DFT results

Calculations on TiRhCu2 (space group P4/nmm, #129) with MACE-MPA-0 (machine-learned potential) yield a bulk elastic modulus of 152 GPa.

With optB88-vdW, we obtain for Ba2PbF6 (space group Immm, #71) a bulk elastic modulus of 75 GPa.

Calculations on RbLiPdF6 (space group P312) with SevenNet-0 (machine-learned potential) yield a bulk elastic modulus of 25 GPa.

Calculations on In3Ga2B2P7 (space group R3m, #160) with PBEsol yield a bulk elastic modulus of 83 GPa.

Calculations on Zr2WTa3 (space group R-3m) with PET-OMat-S (machine-learned potential) yield a bulk elastic modulus of 153 GPa.

Calculations on TiVAlN (space group P-6m2) with PBEsol yield a bulk elastic modulus of 177 GPa.

Calculations on ZnCd3As4P4 (space group P1, #1) with PET-MAD-S 1.6 (machine-learned potential) yield a bulk elastic modulus of 43 GPa.

With MACE-MPA-0 (machine-learned potential), we obtain for Na2YAgI6 (space group R3, #146) a bulk elastic modulus of 9 GPa.

With PET-OMAD-S (machine-learned potential), we obtain for RbLiHgTe2 (space group I-4m2) a bulk elastic modulus of 20 GPa.

Calculations on WRh2Al (space group P4/mmm) with PET-OMAD-S (machine-learned potential) yield a bulk elastic modulus of 238 GPa.

With HSE03+SOC, we obtain for BaZnGa2Al (space group I-4m2, #119) a bulk elastic modulus of 52 GPa.

Calculations on W2V4C5Si (space group P3m1, #156) with PBEsol yield a bulk elastic modulus of 296 GPa.

With PBEsol, we obtain for VBiTe (space group Pmn21, #31) (remark: not the ground state) a bulk elastic modulus of 73 GPa.

Calculations on NbIrCo2 (space group P4/mmm, #123) with HSE06 yield a bulk elastic modulus of 291 GPa.

Calculations on FeBiTe (space group P21/c, #14) with PET-OMat-S (machine-learned potential) yield a bulk elastic modulus of 88 GPa.

Calculations on Sc3In2Al2N7 (space group R-3m, #166) with PBE0 yield a bulk elastic modulus of 224 GPa.

With PET-OMAD-S (machine-learned potential), we obtain for Ta5NbRh2 (space group P-4m2, #115) a bulk elastic modulus of 205 GPa.

Calculations on Ca2LaTaO6 (space group R-3, #148) with B3LYP yield a bulk elastic modulus of 129 GPa.

With optB88-vdW, we obtain for NaPd2H (space group Fd-3m, #227) a bulk elastic modulus of 69 GPa.

Calculations on MgZn3Se4 (space group Pmm2, #25) with PBEsol yield a bulk elastic modulus of 60 GPa.

With EAM (force field), we obtain for MgCuAl (space group Imma, #74) a bulk elastic modulus of 84 GPa.

With MACE-MPA-0 (machine-learned potential), we obtain for YAuSe2 (space group R-3m) a bulk elastic modulus of 49 GPa.

With PBEsol, we obtain for Hf2InGa (space group P4/mmm) a bulk elastic modulus of 114 GPa.

With PET-OMAD-S (machine-learned potential), we obtain for SnSi5 (space group Imm2, #44) a bulk elastic modulus of 76 GPa.

With PBEsol, we obtain for Cd5ZnSe2Te4 (space group P3m1, #156) a bulk elastic modulus of 45 GPa.

Calculations on Y2ZrC3 (space group I4/mmm, #139) with MACE-MPA-0 (machine-learned potential) yield a bulk elastic modulus of 135 GPa.

With LDA, we obtain for Sc3GaO (space group Pm-3m) a bulk elastic modulus of 124 GPa.

Calculations on TiPtAu2 (space group Cmcm, #63) with PBEsol yield a bulk elastic modulus of 200 GPa.

Calculations on PbGe2SeTe2 (space group P3m1, #156) with rVV10 yield a bulk elastic modulus of 34 GPa.

With PBEsol, we obtain for ZnCd3Sb4P4 (space group P1, #1) a bulk elastic modulus of 40 GPa.

With MACE-MPA-0 (machine-learned potential), we obtain for LaAuSi (space group P63/mmc, #194) a bulk elastic modulus of 67 GPa.

With PET-OMat-S (machine-learned potential), we obtain for Hf2Nb2Cu (space group I4/mmm, #139) a bulk elastic modulus of 129 GPa.